Calculated properties

r²SCAN gives a disordered solid solution of Pt$_{3}$In$_{0.75}$Zr$_{0.25}$ (space group Pm-3m) a mean first-shell distance R for Pt–In pairs of 2.85 angstrom and a mean first-shell distance R for Pt–Zr pairs of 2.82 angstrom.